First-principles data

Compound & System & Functional & Remark & Activation free energy at 25 °C (largest rise from the reactants or any earlier minimum) [kJ mol⁻¹] & log10 of the pseudo-first-order Eyring rate constant per bond in s⁻¹ at 25 °C and 1 mol/L etchant \\
\hline
hafnium silicate model compound SiF₃-OHf(OH)₃ undergoing Si–O cleavage by HF₂⁻ in aqueous medium & 3 added explicit waters, c(etchant) = 1 mol/L, along the associative path & r2SCAN-D4/SMD//B3LYP-D4 & this method missed its lab check; the metal has fewer neighbors than in many solids, so may react far more easily than its film; the metal may hold too few waters; forms with a further bridge, which can be much lower, were left out & 53.2 & 3.5 \\